DFT results

CdAg<sub>2</sub>SiTe<sub>3</sub>S [Cm] was studied in r²SCAN and r²SCAN+rVV10, where its static dielectric constant equals 11.
Within DFT (r2SCAN), Ca<sub>3</sub>Mg<sub>2</sub>Cu<sub>2</sub>P<sub>4</sub> (calcium magnesium copper phosphide) [P-3m1] is found to have a static dielectric constant of 16.
Co<sub>2</sub>PdRhO<sub>6</sub> (cobalt palladium rhodium oxide) [R3] was studied in r²SCAN+U and HSE06, where its static dielectric constant equals 14.
Within r²SCAN and r²SCAN+rVV10, Cr<sub>2</sub>TiO<sub>8</sub> (chromium titanium oxide) [C2/c] is found to have a static dielectric constant of 12.
MgRbBO<sub>3</sub> [P2<sub>1</sub>3] was studied in DFT (r2SCAN), where its static dielectric constant equals 6.
Within DFT (r2SCAN), tarapacaite (dipotassium chromate) is found to have a static dielectric constant of 7. In the lab, it shows a static permittivity of 7.3 (293 K).
Within DFT (r2SCAN), LaAl(PO4)2 [P-3] is found to have a static dielectric constant of 16.
Within r²SCAN and r²SCAN+rVV10, InSb3S6 [P21/m] is found to have a static dielectric constant of 25.